Compound & Symmetry & Functional & Extinction coefficient κ of the film at a wavelength of 365 nm & Film refractive index at 365 nm \\
\hline
TiWGe$_2$Si$_2$ & F222, no. 22 & r²SCAN, with independent particles & 2.50 & 3.81 \\